First-principles data

r2SCAN gives the (103) surface of BaPd2Zn2 [I4/mmm] (remark: on (103), S next to Ba, H to Ba, Pd and Zn) a r2SCAN dissociative adsorption energy of H$_{2}$S (adjacent fragments) of -1.68 eV.

r2SCAN gives the (01-11) surface plane of trigonal In$_{2}$CdPd$_{2}$ [P-3m1, trigonal] (remark: on (01−11), S next to In and Pd, H to Pd) a r2SCAN dissociative adsorption energy of H$_{2}$S (adjacent fragments) of -0.91 eV.